DFT results

Crystal; Space group; Theory; Result
Ba8BiO24W3Zn4 (111) surface; Pm-3m; r2SCAN; surface energy 1.21 J/m²
AlGeTi; P4/nmm; r2SCAN; formation energy -0.45 eV per atom